Simulation summary

Compound	Symmetry	Theory	Result
Ca₂PdNbO₆	#11	r2SCAN	effective mass of holes at an angle of 20° to [101̄] 0.82 m_0; effective mass of holes at an angle of 22° to [101] 6.6 m_0; hole effective mass along b 7.1 m_0
Li2CrVO4	P2/m	r2SCAN+U	hole effective mass mh* at 12° from [100] 1.6 m_0; hole effective mass along b 4.3 m_0; mh at 12° to the (001) plane normal 7.4 m_0
Cs₃NaRe₆(CN)₆Se₈	#31	r2SCAN	hole effective mass along b 8.2 m_0; m*h,∥c 13 m_0; hole effective mass along the a axis 17 m_0
Ag₂HfTe₃	#11	r2SCAN+rVV10	hole effective mass along b 0.24 m_0; effective mass of holes at an angle of 3° to [101] 3.4 m_0; effective mass of holes at an angle of 16° to [101̄] 26 m_0
TlYMgBr6	P-31c	r2SCAN+rVV10	valence-band hole effective mass within the ab plane 1.1 m_0; m*h,∥c 0.67 m_0
SrAg₂MnCl₆	#148	r2SCAN+U+rVV10	valence-band hole effective mass within the ab plane 5.0 m_0; m*h,∥c 36 m_0
C₁₉H₁₆O	#9	r2SCAN+rVV10	m*h,∥c 9.2 m_0; hole effective mass along b 32 m_0
LaBi₃Se₆	#11	r2SCAN+rVV10	m*h,∥c 0.55 m_0; hole effective mass along b 1.1 m_0; effective mass of holes normal to the (100) plane 9.9 m_0